First-principles data

We ran rVV10 on SbSeCl in P21/m and found that its crystallographic density D_x is 4.517 g cm⁻³, its mean distance to the closest neighbouring atom is 2.815 Å, its lattice parameter a is 6.050 Å, its b lattice parameter is 4.072 Å, its c-axis lattice parameter is 7.048 Å and its β angle of the conventional unit cell is 90.28 °. We ran GGA-PBEsol on Al2NP in Pmc21, #26 and found that its longitudinal sound velocity v_l (polycrystalline) is 8.737 km/s, its transverse wave speed c_T in a polycrystalline solid is 4.783 km/s and its Debye temperature Θ_D from the average sound velocity is 647.8 K.